{"formula": "Mn7CuO8", "sg": "P4/mmm", "xc": "r2SCAN", "remark": "not the ground state", "elastic constant C13 [GPa]": 140.3, "elastic constant C33 [GPa]": 160.9, "elastic constant C44 [GPa]": 63.70, "largest spin moment on one atom [μB]": 4.342, "Poisson's ratio (Hill average)": 0.367, "longitudinal speed of sound in a polycrystal [km/s]": 6.382}
{"formula": "Y2O", "sg": "P-3m1", "xc": "PBEsol", "elastic constant C13 [GPa]": 52.52, "elastic constant C33 [GPa]": 144.0, "elastic constant C44 [GPa]": 17.63, "Poisson's ratio (Hill average)": 0.324, "longitudinal speed of sound in a polycrystal [km/s]": 4.909, "transverse speed of sound in a polycrystal [km/s]": 2.505}
{"formula": "LiNbTe2", "sg": "P6_3/mmc", "xc": "WC", "elastic constant C13 [GPa]": 34.14, "elastic constant C33 [GPa]": 76.18, "elastic constant C44 [GPa]": 37.40, "Poisson's ratio (Hill average)": 0.233, "longitudinal speed of sound in a polycrystal [km/s]": 3.958, "transverse speed of sound in a polycrystal [km/s]": 2.336}
{"formula": "TaAg3", "sg": "I4/mmm", "case": "in the unit cell of TaPd3", "xc": "r2SCAN", "elastic constant C13 [GPa]": 229.8, "elastic constant C33 [GPa]": 287.0, "elastic constant C44 [GPa]": 98.17, "Poisson's ratio (Hill average)": 0.414}